First-principles data

* Ca<sub>11</sub>CdW<sub>2</sub>O<sub>12</sub>F<sub>12</sub> in P1, #1: r2SCAN+rVV10 hole self-trapping energy 1.14 eV, hole polaron level above the VBM 2.60 eV